Simulation summary

1. gaseous Si(OMe)(OEt), name: ethoxo(methoxo)silicon: binary-encounter-Bethe (BEB) theory on Hartree-Fock orbitals with an ωB97M-V threshold (remark: not checked against measurements) peak total electron-impact ionization cross section 13.8 Å², electron energy at the peak of the ionization cross section 79 eV
2. OH-terminated a-SiO2 (rearranged) after substitution of F for 2.8 OH per nm², surface area of 1.45 nm² per cell: r²SCAN+rVV10 (remark: one patch of a glass that a learned potential made) mean Bader charge (added F bonded to 1 Si) -0.86 e, mean F-Si bond length (added F bonded to 1 Si) 1.573 Å
3. InGaZnO4 quenched into the amorphous state at 270 K ps⁻¹, O atom (bonded to 2 Ga and 1 Zn at 1.84 to 1.99 Å), quenched, defect-free, sample ID 5: LAK on r²SCAN geometries (remark: such values missed their lab check; a learned potential made the glass) quadrupole coupling C_Q of ¹⁷O 3.99 MHz
4. bare Mo(110) slab, MoO2Br2 adsorbed on a full inhibitor layer of acetic acid (bound by AcOH → C2H3O* + O* + ½ H2; 3.9 per nm²), A = 1.54 nm² per cell: r²SCAN+rVV10 (remark: not checked against measurements) molecular adsorption energy (negative if bound) -2.16 eV
5. Si0.5Ge0.5(100)-(2×1) slab with every dimer atom bonded to a single F, etch step (*Ge)SiF3 + F(g) → *Ge• + SiF4(g) (F• breaking the last Si-Ge back bond, from the Si side; once the site has reacted with 2 F2), Si site with initial d(Si–F) = 1.56, 1.59, 1.59 Å and d(Si–Ge) = 2.36 Å, 1.22 nm² supercell: r²SCAN+rVV10 (remark: not checked against measurements; one random arrangement of the alloy) reaction energy (from the separated reactants to the separated products) -4.28 eV
6. reaction Co(CH3CH(CH2)CH3)Cl* → CoCl* + CH3CH(CH2)CH3* on Al/Co-terminated CoAl(110): harmonic transition-state theory on optB88-vdW//rev-vdW-DF2 (remark: the same calculation in rev-vdW-DF2 missed its lab check on barriers; the program warned about an electronic state) log10 of the forward rate constant in s⁻¹ (200 °C) 11.9, log10 of the forward rate constant in s⁻¹ (300 °C) 12.3, log10 of the forward rate constant in s⁻¹ (400 °C) 12.5, log10 of the backward rate constant in s⁻¹ (300 °C, per site at unit coverages) 7.7
7. W-doped Σ5 (310)[001] symmetric tilt grain boundary in fcc Cu, on Cu sites, solute coverage 4.95 atoms/nm²: LAK + Landauer transport (remark: the same calculation in r2SCAN missed its lab check on pure metals' clean boundaries; may not be converged) specific resistance added to the clean boundary's 0.841 fΩ m², specific resistance 0.998 fΩ m², mean electron reflection probability 53.2 %, Landauer conductance per area 0.5336 ×10¹⁵ S/m²
8. hydrogenated amorphous carbon (a-C:H, 36 at.% H, C96H54 cell), reaction C=C + HF → C(F)-CH of one molecule with one C=C bond, at one 1.35 Å bond picked as typical, with the attacked C bonded to 3 C, and the double bond's other C to 1 H and 2 C at angles of 120° and 124° to the bond, before the molecule comes: r²SCAN+rVV10 (remark: the glass is a bond-switching model) Bader charge of the attacked C -0.13 e, Bader charge of the double bond's other C 0.10 e
9. polar orthorhombic (Pca21) HfO2 with Te on 12.5% of the cation sites, stress-free, one quasi-random Hf28Te4O64 cell: HSE06 on r²SCAN+rVV10 geometries (remark: not checked against measurements) calculated band gap (counting any defect levels) 4.6 eV
10. isolated neutral O–Ta diatomic system, unrestricted formalism, lowest electronic state obtained: scalar-relativistic r²SCAN expectation value of S² (0.2 Å apart) 0.75, expectation value of S² (0.25 Å apart) 0.75, expectation value of S² (0.3 Å apart) 0.75, expectation value of S² (0.35 Å apart) 0.75, expectation value of S² (0.4 Å apart) 0.75, expectation value of S² (0.45 Å apart) 0.75
11. Zr-Pd compound ZrPd2 in I4/mmm, crystal structure from r2SCAN: r²SCAN with spin–orbit coupling + Boltzmann transport with a constant relaxation time (remark: the same calculation in r2SCAN missed its lab check on Hall coefficients for a constant mean free path; the lattice has imaginary phonons at 295 K in one or more functionals; the mean Hall coefficient's sign depends on the scattering that is assumed; so anisotropic that a polycrystal's value can lie far from the mean) ordinary weak-field Hall coefficient at 295 K (negative if electron-like) (field along a) -4.31 ×10⁻¹⁰ m³/C, ordinary weak-field Hall coefficient at 295 K (negative if electron-like) (field along c) 0.619 ×10⁻¹⁰ m³/C, ordinary weak-field Hall coefficient at 295 K (negative if electron-like) (averaged over directions) -2.67 ×10⁻¹⁰ m³/C
12. elementary step Mo(NH2)F6* → Mo(NH2)F5* + F* on β-Mo2N(001) (Mo/N termination): rev-vdW-DF2 (remark: this method puts whole depositions too far uphill) reaction energy (each species adsorbed separately) -0.99 eV
13. an isolated pair of neutral Mn and Ga atoms, lowest electronic state found, the interaction energy over the bare nuclei's repulsion: scalar-relativistic r²SCAN (remark: not checked against measurements) screening function (0.25 Å apart) 0.185, screening function (0.3 Å apart) 0.144, screening function (0.35 Å apart) 0.115, screening function (0.4 Å apart) 0.0914, screening function (0.45 Å apart) 0.0707, screening function (0.5 Å apart) 0.0553
14. regular network Ga-O bond near the interface of a-In3GaZn2O8 with an a-Al2O3 overlayer, 0.4 Å into the amorphous Al2O3 from interface 1, total charge 0, reaction: Ga-O + H2O → Ga-OH + H-O: RPBE (remark: one path at one site in one model; may include a change elsewhere in the stack; the products have a lower arrangement; not checked against measurements) energy of the final state relative to the neutral site alone and H2O in the gas 1.62 eV
15. clean (001) facet of m-HfO2, etch step CH3F(g) → CH3 (on 1 O) + F (on 2 Hf) (CH3F breaking its C-F bond), surface area of 1.06 nm² per cell: rev-vdW-DF2//r²SCAN+rVV10 (remark: not checked against measurements; the surface is metastable, as it has a lower form) activation barrier (from the adsorbed state) 1.15 eV, transition-state energy (relative to the separated reactants) 0.41 eV, reverse barrier 2.85 eV
16. bare TiN(100), MoCl5 adsorbed on a full inhibitor layer of acetic acid (bound by AcOH → C2H3O2* + ½ H2; 5.6 per nm²), 1.78 nm² cell: r²SCAN+rVV10 (remark: the adsorbed precursor is ionized, so this holds only at about one per cell) shortest distance from the molecule's Cl to an inhibitor's H 2.58 Å, height of the precursor's Mo above the undisturbed layer's top heavy atom 2.4 Å, net Bader charge of the adsorbed molecule -0.87 e
17. a single Cu adatom on W(110) with Ru in a quarter of its top layer: DFT-PBEsol (remark: the same calculation in r2SCAN+rVV10 missed its lab check on metal adatoms; the added element's arrangement is assumed) adsorption energy from the free atom (negative if bound) -3.876 eV
18. diamond cubic Si, substitutional boron complexed with substitutional platinum, charge 0, spin 1/2, about C3v symmetry, nucleus: Si with 4 Si at 2.36 to 2.37 Å, 5.77 Å from the atom with the most spin, mean of 3 alike: r²SCAN on HSE06 geometries net spin on the atom (in its Voronoi cell) 0.011 electrons
19. C-type Y2O3, sulfur on the oxygen site, μi = μi(pure element) for every species: DFT-HSE06 (remark: an unsure finite-size correction; not checked against measurements) formation energy with Fermi level at valence band top (charge +6) -3.84 eV
20. a-In–Ga–Zn–O with cation ratio In:Ga:Zn = 2:1:1, O atom (bonded to 2 In and 1 Ga; 3.79 Å from the defect) at an O vacancy holding one H (charge -1; as H on metal; the missing O was bonded to 1 Ga and 2 Zn; nearest metals Zn at 1.6 Å, Ga at 1.6 Å, Zn at 2.2 Å, Zn at 2.6 Å and In at 3.3 Å): LAK on r²SCAN geometries (remark: such values missed their lab check; a learned potential made the glass; the structure isn't a minimum in HSE06; it may ionize in a larger cell; metals trap two of the electrons, and in HSE06 such forms are almost never as stable as charge +1) quadrupole coupling C_Q of ¹⁷O 4.55 MHz
21. a-In–Ga–Zn–O with cation ratio In:Ga:Zn = 5:1:6, O atom (bonded to 1 In, 1 Ga and 2 Zn; 2.89 Å from the defect) at an O vacancy (charge 0; the missing O was bonded to 1 In, 1 Ga and 2 Zn; nearest metals Ga at 1.5 Å, In at 2.0 Å, Zn at 2.1 Å, Zn at 2.8 Å and Zn at 2.9 Å): LAK on r²SCAN geometries (remark: such values missed their lab check; a learned potential made the glass) quadrupole coupling C_Q of ¹⁷O 3.88 MHz
22. pyrrole adsorbed on bare NiAl(110), adsorbed without dissociation, 1.08/nm²: vdW-DF2 (remark: the same calculation in r2SCAN+rVV10 missed its lab check) adsorption energy (negative if bound) -0.42 eV
23. borophosphosilicate glass (Si28B6P4O75, B:P:Si = 3:2:14), one NO molecule, migration saddle point at a single cell's bottleneck, within a ring of 5 Si, 1 B, 1 P and 7 O, nearest atom of the unperturbed glass 1.95 Å from the center, N–O the shortest contact at 2.36 Å: r²SCAN+rVV10 (remark: the glass is a bond-switching model; the search can miss sites where the gas takes an electron or reacts) harmonic wavenumber of the guest with the glass held still (highest mode) 1940 cm-1, harmonic wavenumber of the guest with the glass held still (2nd highest mode) 270 cm-1, harmonic wavenumber of the guest with the glass held still (3rd highest mode) 240 cm-1, harmonic wavenumber of the guest with the glass held still (4th highest mode) 200 cm-1, harmonic wavenumber of the guest with the glass held still (5th highest mode) 80 cm-1
24. intermediate in the aqueous cleavage of the Si-O bond of Si(NHSiH3)2(OH)-OSiH3 (a cluster model of silicon oxynitride) by F⁻, 3 further explicit waters, etchant at 1 mol/L, associative path; at this point: adduct: B3LYP-D4/C-PCM Si-O distance (bond to the leaving group) 1.755 Å, Si-F distance (new bond) 1.786 Å, angle between the new bond and the bond to the leaving group 179 degrees